Formula & Space group & Case & Method & Remark & Result \\
\hline
MgY$_{3}$Ir$_{2}$ intermetallic & P4/mmm & (101) facet, 9.9 Å film & DFT (PBEsol) & - & E$_{surf}$ 1.6 J m⁻² \\
In4Te2SeS & R3m & Sb substituting for Te (site 1 of 2), 1 in 8 & r2SCAN+D3(BJ) & - & substitution energy E$_{sub}$ 1.5 eV \\
Al$_{4}$N$_{2}$PAs & P3m1 & Se on the As site, 1 in 4 & DFT (r2SCAN) & - & substitution energy E$_{sub}$ 0.0 eV \\
GaSn$_{2}$Sb (gallium tin antimonide) & I$\bar{4}$2d & - & hybrid DFT (HSE06) & doubtful: it includes the strain energy of another functional's geometry & ΔH$_{f}$ 0.0 eV/atom \\
YSc$_{2}$In$_{3}$Se$_{6}$ (yttrium scandium indium selenide) & C2/m & Pb on the In site (site 1 of 2), 1 in 9 & DFT (PBEsol) & doubtful: the moment doesn't fit the electron count, so bands are partly filled on this k-mesh & total spin moment per cell 0.861 μB; largest on-site spin moment 0.145 μB \\
Nb$_{8}$V$_{2}$Mo intermetallic & - & thin film exposing the (100) face, about 8 Å thick (on the ordered crystal's own axes), with Ta for the outermost V & mBEEF & - & mean density of states in a window of roughly ±0.2 eV centred on E$_{F}$ 1.060 states/eV per atom \\
Na2ThF6 & P321 & - & HISS & - & calculated electronic band gap 10.2 eV \\
BaZnTiSe$_{4}$ (barium zinc titanium selenide) & P4/nbm & (100) facet, 8.1 Å film & DFT (PBEsol) & - & EA 4.1 eV \\
Magnéli phase Ti$_{5}$O$_{9}$ & - & - & hybrid DFT (HSE06) & - & largest on-site spin moment 0.561 μB \\
MgYPt$_{2}$ intermetallic & Fm$\bar{3}$m & (110) facet, 4.7 Å film & SevenNet-l3i5 (machine-learned potential) & - & E$_{surf}$ 0.9 J m⁻² \\
Cs$_{2}$RbScF$_{6}$ (cesium rubidium scandium fluoride) & - & thin film exposing the (110) face, about 13 Å thick (on the ordered crystal's own axes), with Br for the outermost F & DFT (LDA) & - & calculated electronic band gap 2.1 eV \\
Sc2Co3Pt & R-3m & neutral O interstitial, 24-atom cell & DFT (LDA) & - & mean density of states in a window of roughly ±0.4 eV centred on E$_{F}$ 1.056 states/eV per atom; spin polarization near the Fermi level -23.82 %; total spin moment per cell 7.065 μB; largest on-site spin moment 0.697 μB \\
Al2SeSTe & Cc & - & DFT (r2SCAN) & - & mean separation ⟨d⟩ between selenium and its 3 closest neighbors 2.432 Å; mean separation ⟨d⟩ between sulfur and its 3 closest neighbors 2.304 Å \\
LaCu$_{4}$In intermetallic & F$\bar{4}$3m & neutral antisite La on the Cu sublattice, 24-atom cell, from the pure elements & DFT (r2SCAN) & - & defect formation energy 2.5 eV \\
Zr$_{4}$WZn$_{3}$ intermetallic & P4/mmm & - & hybrid DFT (HSE06) & - & mean density of states in a window of roughly ±0.2 eV centred on E$_{F}$ 0.508 states/eV per atom \\
Ra2TeH2 & I4/mmm & - & TPSS & - & calculated E$_{g}$ (direct) 1.886 eV \\
NbAu$_{4}$Ag intermetallic & P4/mmm & neutral vacancy on the Au sublattice (next to 8 Au and 4 Nb), 24-atom cell & DFT (r2SCAN) & - & average displacement of first-nearest-neighbor atoms away from the defect site -0.041 Å; largest atomic shift in the host crystal 0.073 Å \\
Ti$_{4}$Ru$_{5}$Ga intermetallic & P4/mmm & - & HSE12s & - & calculated electronic band gap 0.0 eV \\
ZrNiSi (zirconium nickel silicide) & Imm2 & - & DFT (PBEsol) & - & θ$_{D}$ from the mean sound velocity 517.9 K \\
BaCa$_{2}$Ti$_{2}$H$_{14}$ (barium calcium titanium hydride) & I4/mmm & neutral vacancy on the H sublattice (2-fold site), 38-atom cell & AM05 & - & total spin moment per cell 0.999 μB; largest on-site spin moment 0.577 μB \\
stannite Cu2ZnGeSe4 & I-42m & Mn substituting for Ge, 1 in 4 & rev-vdW-DF2 & doubtful: the moment doesn't fit the electron count, so bands are partly filled on this k-mesh & total spin moment per cell 3.16 μB; largest on-site spin moment 3.676 μB \\
Sc$_{4}$NiCu$_{3}$ intermetallic & P4/mmm & (110) facet, 9.0 Å film & HISS & - & mean density of states in a window of roughly ±0.2 eV centred on E$_{F}$ 0.592 states/eV per atom \\
RuSe2 & C2/m & sheet, 3 layers & HSE06+D3 & - & EA 4.3 eV \\
CaHf$_{2}$Ir$_{2}$ intermetallic & Fmmm & - & DFT (LDA) & - & average volume per atom 21 Å^3/atom \\
Ba$_{4}$SbTe$_{2}$Cl & I4/mmm & (100) facet, 13.7 Å film & N12 & - & EA 2.2 eV \\
ZrIrAs (zirconium iridium arsenide) & Imm2 & - & revTPSS & - & mean density of states in a window of roughly ±0.4 eV centred on E$_{F}$ 0.433 states/eV per atom \\
Ni$_{3}$Fe intermetallic & R$\bar{3}$m & (11$\bar{2}$0) facet, 6.2 Å film & EAM (force field) & - & E$_{surf}$ 2.0 J m⁻² \\
Cu2HfSe3 & P21/m & sheet, 1 layer & rVV10 & - & hole effective mass m$_{h}$* harmonically averaged over directions 0.537 m_e \\
Rb2Mn3S4 & C2/m & neutral Mn vacancy (site 1 of 2), 36-atom cell & hybrid DFT (HSE06) & not the ground state & calculated largest eigenvalue gap in the neighborhood of the Fermi level 1.830 eV; total spin moment per cell 53 μB; largest on-site spin moment 4.443 μB \\
BaLaAu$_{4}$ intermetallic & I$\bar{4}$m2 & - & DFT (r2SCAN) & - & ΔH$_{f}$ -0.8 eV/atom \\
ZrZn3 & P63/mmc & neutral Zr vacancy, 24-atom cell, Zn-rich & DFT (PBEsol) & - & defect formation energy 1.0 eV \\
KFeO$_{2}$ (potassium iron oxide) & I$\bar{4}$2d & Ag on the K site, 1 in 8 & optB86b-vdW & - & total spin moment per cell 0.000 μB; largest on-site spin moment 3.448 μB \\